First-principles data

We ran GFN1-xTB (tight binding) on ordered Sn0.5Ge0.5C7 (Amm2, #38) and found that its calculated E_gap is 3.50 eV.

We ran DFT (PBE) on ordered CeCl1.5Br1.5 (Pm, #6) and found that its shortest Cl–neighbor distance in the first coordination shell is 2.893 Å and its distance from Cl to its farthest first-shell neighbor is 3.617 Å.